With PBEsol, we obtain for Sc$_2$TiIr$_5$B$_2$ (#127) a density of 13.88 g/cm³ and a states at Fermi level of 0.24 per eV per atom. Calculations on Lu$_7$Bi$_8$MnO$_{32}$ (#5) with B3LYP yield a density of 8.80 g/cm³. Calculations on ScAuSi (#187) with r2SCAN yield a density of 8.46 g/cm³, an energy above competing phases of -58 meV/atom, a cohesive energy of 4.84 eV/atom and a states at Fermi level of 0.12 per eV per atom. With r2SCAN, we obtain for Cu$_2$MnSe$_4$ (#74) a density of 5.98 g/cm³, an energy above competing phases of 50 meV/atom, a cohesive energy of 3.38 eV/atom and a states at Fermi level of 0.48 per eV per atom. Calculations on HoBiS$_3$ (#62) with r2SCAN+rVV10 yield a density of 6.85 g/cm³ and an energy above competing phases of 6 meV/atom. With r2SCAN, we obtain for L12 TiZn$_3$ (no spin) a density of 6.93 g/cm³, a cohesive energy of 2.48 eV/atom and a states at Fermi level of 0.746 per eV per atom. Calculations on KPd$_6$Se$_2$ (#123) with r2SCAN yield a density of 8.10 g/cm³, an energy above competing phases of 41 meV/atom, a cohesive energy of 3.75 eV/atom and a states at Fermi level of 0.89 per eV per atom. With r2SCAN, we obtain for Heusler Co$_2$FeGe (#225) a density of 8.83 g/cm³, an energy above competing phases of -23 meV/atom, a cohesive energy of 4.69 eV/atom and a states at Fermi level of 0.15 per eV per atom. Calculations on monoclinic UMoO6 (uranyl molybdate) (P21/c) with r2SCAN+rVV10 yield a density of 5.74 g/cm³, an energy above competing phases of -12 meV/atom and a cohesive energy of 6.32 eV/atom. With r2SCAN+rVV10, we obtain for KZnAs (#129) a density of 4.20 g/cm³, an energy above competing phases of 29 meV/atom and a cohesive energy of 2.45 eV/atom. With r2SCAN, we obtain for LaCu2Si2 (I4/mmm) a density of 6.28 g/cm³, an energy above competing phases of -60 meV/atom, a cohesive energy of 4.83 eV/atom and a states at Fermi level of 0.28 per eV per atom. With r2SCAN, we obtain for Y6InSi2 (Immm) a density of 4.88 g/cm³, an energy above competing phases of 9 meV/atom, a cohesive energy of 4.67 eV/atom and a states at Fermi level of 0.61 per eV per atom. With r2SCAN+rVV10, we obtain for AuIn8As7S32 (P1) a density of 3.65 g/cm³, an energy above competing phases of 148 meV/atom and a cohesive energy of 3.26 eV/atom. With vdW-DF-cx, we obtain for 4Hc-TaSe$_2$ a density of 8.79 g/cm³, an energy above competing phases of -52 meV/atom and a states at Fermi level of 0.85 per eV per atom. Measurements on TaSe2 (2H, P63/mmc) find a density of 8.669 g/cm³. Calculations on HoMn$_6$Sn$_4$Ge$_2$ (#191) with r2SCAN yield a density of 8.01 g/cm³, an energy above competing phases of 7 meV/atom and a states at Fermi level of 0.52 per eV per atom. With r2SCAN, we obtain for TiRuSi (Ima2) a density of 6.95 g/cm³, an energy above competing phases of -15 meV/atom, a cohesive energy of 6.13 eV/atom and a states at Fermi level of 0.31 per eV per atom. Calculations on AgGe$_2$SbTe$_4$ (#6) with r2SCAN yield a density of 6.48 g/cm³, an energy above competing phases of 42 meV/atom, a cohesive energy of 2.84 eV/atom and a states at Fermi level of 0.04 per eV per atom. With r2SCAN, we obtain for AcPdSi (#194) a density of 8.27 g/cm³, an energy above competing phases of -27 meV/atom, a cohesive energy of 5.03 eV/atom and a states at Fermi level of 0.67 per eV per atom. With vdW-DF-cx, we obtain for Sn$_2$P$_2$S$_6$ (#148) a density of 3.45 g/cm³ and an energy above competing phases of 57 meV/atom. As measured, Sn2P2S6 (monoclinic, first modification) has a density of 3.54 g/cm³. With PBEsol, we obtain for FeBe$_{12}$ (#139) a density of 2.65 g/cm³, an energy above competing phases of 35 meV/atom and a states at Fermi level of 0.24 per eV per atom. Measurements on it find a density of 2.446 g/cm³ (X-ray density). Calculations on La2O (P4/mmm) with r2SCAN yield a density of 7.05 g/cm³, an energy above competing phases of 40 meV/atom, a cohesive energy of 5.57 eV/atom and a states at Fermi level of 0.99 per eV per atom. Calculations on Mg$_9$V$_{10}$O$_{24}$ (#2) with r2SCAN+U yield a density of 4.07 g/cm³ and an energy above competing phases of 87 meV/atom. Calculations on YZrBi (#139) with PBEsol yield a density of 8.43 g/cm³, an energy above competing phases of -8 meV/atom and a states at Fermi level of 0.99 per eV per atom. Calculations on CaYAlO$_4$ (#107) with r2SCAN yield a density of 4.67 g/cm³, an energy above competing phases of 16 meV/atom and a cohesive energy of 6.52 eV/atom.